First-principles data

Formula  Symmetry  Theory  Lowest optical phonon at the zone centre (negative if imaginary) [cm⁻¹]  Mean lattice thermal conductivity at 300 K [W/(m K)]  Mean lattice thermal conductivity at 300 K with a single isotope of each element [W/(m K)]
antifluorite Li2S  Fm-3m  PBEsol  335.0  13.28  13.86